Formula	Space group	Case	Theory	Remark	Result
Pd4Zn2GaSn	P4/mmm	neutral Pd-on-Zn antisite (14-fold site), 32-atom cell	hybrid DFT (HSE06)	doubtful: the average over energy may be far from the value at the Fermi level itself, and can even change the other way	mean density of states in a window of roughly ±0.4 eV centred on E_F 0.283 states/eV per atom
antiperovskite AlSm3C	-	neutral Al vacancy, 40 atoms/cell	DFT (PBEsol)	-	average outward movement of the atoms coordinating the defect site 0.106 Å; maximum host-atom displacement 0.106 Å